HSE06-D3(BJ)//r²SCAN+rVV10 gives the reaction Hthd → thd* + H* (by O-H scission, opening one of the surface's Si-O bonds; Hthd = 2,2,6,6-tetramethyl-3,5-heptanedione (enol)) on amorphous SiO$_{2}$ with 4.1×10¹⁴ OH/cm² (1.45 nm² supercell) (remark: not checked against measurements; one patch of a glass that a learned potential made; the slab has a lower form) a reaction energy (from the separated reactants to the adsorbed products, with the surface annealed) of -0.63 eV. r²SCAN-D4//ωB97X-D3(BJ) predicts that the electron-attachment-induced fragmentation of vapor-phase SiBrI$_{2}$ into SiI$_{2}$⁻ and neutral Br (remark: not checked against measurements) has a thermochemical threshold energy at 0 K of 0.65 eV. RPBE//rev-vdW-DF2 predicts that the reaction cyclo[C(CCH)CCHCHCHCH]* → cyclo[C(C)CCHCHCHCH]* + CH* on Mo(110) precovered with 10.7 O per nm² (surface cell area 1.12 nm²) (remark: the layer has a lower arrangement that the search missed; the barrier may be too high, as the path starts above the reactants' lowest state; the layer rearranges into a higher form than its reference, and a lower one may exist) has a reverse activation barrier from the separately adsorbed products of 1.59 eV and an energy of the transition state less that on the clean surface, both relative to the gas of 2.14 eV. HSE06 ΔSCF on r²SCAN geometries gives the O atom (of those within 4 Å) whose 1s level changes most at interstitial H (charge -1) in amorphous InGaZnO4 (cooled at 270 K/ps) (remark: not checked against measurements; a learned potential made the glass; without the cell's charged background, about 0.2 eV higher per unit of positive charge; some sites aren't minima in HSE06; some sites include a lasting rearrangement of the glass; most sites probably have a lower form) a core-level O 1s binding-energy shift (relative to its element's mean in the defect-free film, mean over 32 sites) of -0.25 eV, a core-level O 1s binding-energy shift (relative to its element's mean in the defect-free film, lowest of 32 sites) of -1.23 eV, a core-level O 1s binding-energy shift (relative to its element's mean in the defect-free film, highest of 32 sites) of 0.47 eV, a core-level O 1s binding-energy shift (relative to its element's mean in the defect-free film, mean over the 3 sites where it's bonded to 1 Ga and 3 Zn) of 0.10 eV, a core-level O 1s binding-energy shift (relative to its element's mean in the defect-free film, mean over the 6 sites where it's bonded to 2 In and 1 Ga) of -0.17 eV and a core-level O 1s binding-energy shift (relative to its element's mean in the defect-free film, mean over the 3 sites where it's bonded to 1 In and 2 Ga) of -0.13 eV. RPBE//r²SCAN+rVV10 gives H2 adsorbed on F-terminated TiN(111) (a full F monolayer on the sites of the next N layer) (0.93 nm² supercell) (remark: not checked against measurements) a molecular adsorption energy (negative if bound) of 0.01 eV. optB88-vdW//rev-vdW-DF2 predicts that the surface reaction AlH$_{2}$I_ads → AlH$_{2}$_ads + I_ads on NiAl(110), Al/Ni termination (remark: this method puts whole depositions too far uphill) has a reaction energy (each species adsorbed separately) of -0.02 eV. r²SCAN+rVV10 predicts that antipolar orthorhombic (Pbca) Hf0.5Zr0.5O2 with Gd on 6.25% of the cation sites and compensating vacancies on 1.56% of the O sites (clamped to the polar phase's (001) plane at +3% biaxial strain, in its own lowest orientation, one quasi-random Hf15Zr15Gd2O63 cell) (remark: not checked against measurements) has a shortest edge of the pseudocubic cell of 4.912 Å, a middle edge of the pseudocubic cell of 5.210 Å and a longest edge of the pseudocubic cell of 5.427 Å. harmonic transition-state theory on rev-vdW-DF2 gives O atom transfer from adsorbed HCHO to the Si-terminated NbSi$_{2}$(10$\bar{1}$2) surface, leaving CH$_{2}$* (remark: this method missed its lab check on barriers; the surface itself rearranges) a log10 of the forward rate constant in s⁻¹ (200 °C) of 5.0, a log10 of the forward rate constant in s⁻¹ (300 °C) of 6.5, a log10 of the forward rate constant in s⁻¹ (400 °C) of 7.6, a log10 of the backward rate constant in s⁻¹ (300 °C, per site at unit coverages) of -6.7 and a log10 of the reaction probability per collision from the gas (300 °C) of 0.0.